Calculated properties

Formula, Space group, System, measured, Method, Remark, Result
NiAl, Pmmn, -, -, GGA-PBE, -, "near-Fermi-level density of states (DOS, window half-width ≈ 0.2 eV) 0.634 states/eV per atom; Fermi-surface average of v_F 4.456 10⁵ m/s"
gamma titanium aluminide, -, -, "TiAl (L1_0 (gamma), P4/mmm): Young's modulus 174.1 GPa (polycrystal, 298 K, single-phase, composition off-stoichiometric, electropolished, tensile test); TiAl (γ, P4/mmm): shear modulus 70.1 GPa", WC, -, "near-Fermi-level density of states (DOS, window half-width ≈ 0.2 eV) 0.925 states/eV per atom; Fermi-surface average of v_F 3.621 10⁵ m/s; G_Hill 70.20 GPa; Hill-averaged Young's modulus 176.2 GPa; elastic modulus C11 204.4 GPa; elastic modulus C12 61.92 GPa"
NbW2Mo, "Pm, No. 6", under 2 GPa, -, r²SCAN, -, "near-Fermi-level density of states (DOS, window half-width ≈ 0.2 eV) 0.389 states/eV per atom; Fermi-surface average of v_F 7.851 10⁵ m/s"
Ag4In2SnSb, Pmm2, at 3 GPa, -, GGA-PBE, -, "near-Fermi-level density of states (DOS, window half-width ≈ 0.2 eV) 0.388 states/eV per atom"
Fe2LuSi2, I4/mmm, -, -, LAK, -, "near-Fermi-level density of states (DOS, window half-width ≈ 0.2 eV) 0.808 states/eV per atom"
TaMoSSe3, "P3m1, No. 156", -, -, r2SCAN+rVV10, -, "near-Fermi-level density of states (DOS, window half-width ≈ 0.2 eV) 0.418 states/eV per atom"
Ir2PtNiSi4, "Pm, No. 6", using the Co2PtNiSi4 cell parameters, -, WC, "doubtful: the k-mesh, or the interpolation on it, may be too coarse", "near-Fermi-level density of states (DOS, window half-width ≈ 0.2 eV) 0.222 states/eV per atom"
L10 MnGa, "P4/mmm, No. 123", under 3 GPa, -, r2SCAN+rVV10, -, "near-Fermi-level density of states (DOS, window half-width ≈ 0.2 eV) 0.442 states/eV per atom; Fermi-surface average of v_F 5.642 10⁵ m/s; spin polarization P close to the Fermi level -28.82 %; maximum atom-resolved spin moment 2.897 μB"
NbW, "R-3m, No. 166", -, -, GGA-PBE, -, "near-Fermi-level density of states (DOS, window half-width ≈ 0.2 eV) 1.120 states/eV per atom"
Mn2FeCo, P4mm, +1.5% biaxial strain in the (110) plane, -, GGA-PBE, -, "near-Fermi-level density of states (DOS, window half-width ≈ 0.2 eV) 0.913 states/eV per atom; Fermi-surface average of v_F 1.957 10⁵ m/s; spin polarization P close to the Fermi level 54.29 %; maximum atom-resolved spin moment 2.684 μB; strain energy 5.332 meV per atom; avg. in-plane stress (+ = tension) 5.095 GPa"
SrCd2Si2, "P-3m1, No. 164", -, -, PBE+D3, -, "near-Fermi-level density of states (DOS, window half-width ≈ 0.2 eV) 0.653 states/eV per atom"
GeIn2Te4, -, "ultrathin sheet, biaxially strained in plane by +1.5%", -, GGA-PBEsol, -, "near-Fermi-level density of states (DOS, window half-width ≈ 0.2 eV) 0.224 states/eV per atom; strain energy 3.168 meV per atom; avg. in-plane σ_2D (tension > 0) 1.428 N/m"
RuCo5, "Amm2, No. 38", under biaxial strain of -1.5% in the (100) plane, -, GGA-PBEsol, -, "near-Fermi-level density of states (DOS, window half-width ≈ 0.2 eV) 1.183 states/eV per atom; spin polarization P close to the Fermi level -10.31 %; maximum atom-resolved spin moment 1.628 μB; avg. in-plane stress (+ = tension) -8.655 GPa"
Ir3ZnN, "Pm-3m, No. 221", -, -, GGA-PBE, -, "near-Fermi-level density of states (DOS, window half-width ≈ 0.2 eV) 0.772 states/eV per atom"
Mn6FePd, "Pm-3, No. 200", -, -, GGA-PBE, "not the ground state; doubtful: the average over energy may be far from the value at the Fermi level itself, and can even change the other way", "near-Fermi-level density of states (DOS, window half-width ≈ 0.2 eV) 1.385 states/eV per atom"
Co2RuNi, "Cmmm, No. 65", -, -, PW91, -, "near-Fermi-level density of states (DOS, window half-width ≈ 0.2 eV) 1.379 states/eV per atom; Fermi-surface average of v_F 2.949 10⁵ m/s; spin polarization P close to the Fermi level -16.35 %; maximum atom-resolved spin moment 1.306 μB"
PbSnO2Se, "I4mm, No. 107", -, -, GGA-PBE, -, "near-Fermi-level density of states (DOS, window half-width ≈ 0.2 eV) 0.407 states/eV per atom"
WZrSe4, P3m1, -, -, vdW-DF-C09, -, "near-Fermi-level density of states (DOS, window half-width ≈ 0.2 eV) 0.337 states/eV per atom"
TaNbMo2, "P2/m, No. 10", "+3.6% [100] uniaxial strain, lateral dimensions fixed", -, GGA-PBE, -, "near-Fermi-level density of states (DOS, window half-width ≈ 0.2 eV) 0.673 states/eV per atom; Fermi-surface average of v_F 5.999 10⁵ m/s"
NbTa2, "P-3m1, No. 164", using the NbMo2 cell parameters, -, r²SCAN, -, "near-Fermi-level density of states (DOS, window half-width ≈ 0.2 eV) 1.171 states/eV per atom; Fermi-surface average of v_F 5.483 10⁵ m/s"
SrCaW2Se6, "P4/mmm, No. 123", -, -, GGA-PBE, doubtful, "near-Fermi-level density of states (DOS, window half-width ≈ 0.2 eV) 0.387 states/eV per atom"
Zn3Ga, "Immm, No. 71", under biaxial strain of +1% in the (001) plane, -, LDA, -, "near-Fermi-level density of states (DOS, window half-width ≈ 0.2 eV) 0.290 states/eV per atom; Fermi-surface average of v_F 13.05 10⁵ m/s"
NiAs-type PtSb, P63/mmc, -, -, GGA-PBEsol, -, "near-Fermi-level density of states (DOS, window half-width ≈ 0.2 eV) 0.446 states/eV per atom; Fermi-surface average of v_F 8.054 10⁵ m/s"
Mo2CoPdSi2, "R-3m, No. 166", -, -, GGA-PBEsol, -, "near-Fermi-level density of states (DOS, window half-width ≈ 0.2 eV) 0.671 states/eV per atom"
monoclinic barium bismuthate, "C2/m, No. 12", under biaxial strain of +2% in the (100) plane, -, PBE+D3(BJ), -, "near-Fermi-level density of states (DOS, window half-width ≈ 0.2 eV) 0.046 states/eV per atom; strain energy 9.051 meV per atom; avg. in-plane stress (+ = tension) 4.097 GPa"
HfTiSi2, P21/m, -0.8% uniaxial strain along [100], -, optB88-vdW, -, "near-Fermi-level density of states (DOS, window half-width ≈ 0.2 eV) 0.282 states/eV per atom"
HgMn3Te4, P-3m1, -, -, GGA-PBE, -, "near-Fermi-level density of states (DOS, window half-width ≈ 0.2 eV) 0.475 states/eV per atom; spin polarization P close to the Fermi level 33.09 %; maximum atom-resolved spin moment 3.579 μB"
Sn2HfRuO6, "C2/m, No. 12", -, -, GGA-PBEsol, -, "near-Fermi-level density of states (DOS, window half-width ≈ 0.2 eV) 0.393 states/eV per atom; spin polarization P close to the Fermi level -61.18 %; maximum atom-resolved spin moment 1.236 μB"
Ag2InSn, "Cmmm, No. 65", under biaxial strain of +2% in the (010) plane, -, r2SCAN+rVV10, doubtful, "near-Fermi-level density of states (DOS, window half-width ≈ 0.2 eV) 0.307 states/eV per atom"
LaRh2As2, "P4/nmm, No. 129", "+1.5% biaxial strain in (001), no Poisson relaxation", -, LDA, -, "near-Fermi-level density of states (DOS, window half-width ≈ 0.2 eV) 0.758 states/eV per atom"
HfTaSi, Amm2, -, -, WC, -, "near-Fermi-level density of states (DOS, window half-width ≈ 0.2 eV) 0.709 states/eV per atom"
TaS2 (tantalum(IV) sulfide), -, ultrathin sheet, -, GGA-PBE, -, "near-Fermi-level density of states (DOS, window half-width ≈ 0.2 eV) 0.759 states/eV per atom"